Simulation summary

1. monoclinic HfO2 (P21/c), interstitial F next to interstitial H, net spin 1 μB at charge -1 and 0 μB at charge -2, in a metastable form at charge -1: HISS + one-dimensional multiphonon theory with HSE06 coupling (remark: one charge is never the lowest (negative U); the pair isn't bound at some charges; the host also self-traps holes; other routes probably dominate; near or past the s-wave limit, so it only shows fast capture; depends on where the coupling is taken; such values missed their lab check badly, and real capture can be far faster) direct multiphonon-emission cross section for valence-band hole capture at room temperature, q = -2 4.7e-18 cm²
2. 4H-silicon carbide, Au interstitial (Au(i)), total spin moment of 1 μB in the 0 charge state and 0 μB in the -1 charge state, with a metastable structure in the 0 charge state: DD-r²SCAN + one-dimensional multiphonon theory with HSE06 coupling (remark: one charge is never the lowest (negative U); such values missed their lab check badly, and real capture can be far faster) direct non-radiative multiphonon capture cross-section for electrons at room temperature, defect initially in charge state 0 6.8e-17 cm²
3. α-gallium nitride, substitutional Li impurity at the Ga site paired with the N vacancy (LiGa–VN), total spin moment of 1 μB in the 0 charge state and 0 μB in the -1 charge state, with a metastable structure in the -1 charge state: HSE06 + one-dimensional multiphonon theory (remark: one charge is never the lowest (negative U); from an extrapolated curve; near or past the s-wave limit, so it only shows fast capture; such values missed their lab check badly, and real capture can be far faster) direct multiphonon-emission cross section for valence-band hole capture at room temperature, q = -1 2.5e-14 cm², direct multiphonon-emission cross section for valence-band hole capture at 150 K, q = -1 3.5e-14 cm², direct multiphonon-emission cross section for valence-band hole capture at 450 K, q = -1 2.1e-14 cm², hole trapping coefficient at room temperature via direct multiphonon emission, trap charge state -1 prior to capture 2.5e-07 cm³/s, local Arrhenius activation energy of the cross-section for capturing a hole at charge -1, near 300 K -0.01 eV
4. diamond cubic Si (Fd-3m), Ge on Si's site next to a vacancy of Si, net spin 0 μB at charge 0 and 1 μB at charge -1, in a metastable form at charge -1: r²SCAN + one-dimensional multiphonon theory with HSE06 coupling (remark: the spin is unsure; the carrier changes its orbital on the way; from an extrapolated curve; such values missed their lab check badly, and real capture can be far faster) direct non-radiative multiphonon capture cross-section for electrons at room temperature, defect initially in charge state 0 2.4e-15 cm²
5. IGZO (InGaZnO4) (No. 10), Ga vacancy paired with a H interstitial (V(Ga)–H(i)), ordered cation arrangement, net magnetization 0 μB (q = 0), 1 μB (q = -1), local-minimum rather than ground-state structure for q = 0: DD-r²SCAN + one-dimensional multiphonon theory with HSE06 coupling (remark: one charge is never the lowest (negative U); a lower electronic state was found; the carrier changes its orbital on the way; other routes probably dominate; such values missed their lab check badly, and real capture can be far faster) direct multiphonon-emission cross section for valence-band hole capture at room temperature, q = -1 2.1e-18 cm²
6. β-silicon nitride, substitutional Cd impurity at the Si site (CdSi), spin-polarized, total moment 2 μB at charge state 0 and 1 μB at charge state -1: HISS + one-dimensional multiphonon theory with HSE06 coupling (remark: the spin is unsure; from an extrapolated curve; near or past the s-wave limit, so it only shows fast capture; such values missed their lab check badly, and real capture can be far faster) direct multiphonon-emission cross section for valence-band hole capture at room temperature, q = -1 8.2e-13 cm²
7. beta-gallium(III) oxide, substitutional As impurity at the O site (AsO), O site in a shell of 3 Ga, mean radius 1.91 Å, charge states 0 and -1 with net moments of 1 μB and 0 μB respectively: DD-r²SCAN + one-dimensional multiphonon theory with HSE06 coupling (remark: one charge is never the lowest (negative U); such values missed their lab check badly, and real capture can be far faster) direct non-radiative multiphonon capture cross-section for electrons at room temperature, defect initially in charge state 0 1.7e-16 cm²
8. alpha-quartz silica, substitutional P impurity at the Si site paired with the O vacancy (PSi–VO), total spin moment of 0 μB in the +1 charge state and 1 μB in the 0 charge state, with a metastable structure in the 0 charge state: r²SCAN + one-dimensional multiphonon theory with HSE06 coupling (remark: one vibration describes it poorly; from an extrapolated curve; such values missed their lab check badly, and real capture can be far faster) direct non-radiative multiphonon capture cross-section for electrons at room temperature, defect initially in charge state +1 2.8e-14 cm²
9. alpha-aluminum oxide (No. 167), Ru interstitial (Ru(i)), spin-polarized, total moment 2 μB at charge state +4 and 1 μB at charge state +3: HISS + one-dimensional multiphonon theory with HSE06 coupling (remark: the same atoms are lower as another defect; it has rearranged away from the named sites; an unsure charge correction; the repulsion is overstated; such values missed their lab check badly, and real capture can be far faster) direct multiphonon-emission cross section for valence-band hole capture at room temperature, q = +3 2.2e-22 cm²